Q: What does r2SCAN+rVV10 give for a tetragonal NbP(101)/hexagonal MoTe₂(0001) junction?
A: The minimum interfacial distance is 2.97 angstrom and the interface dipole is 0.28 eV.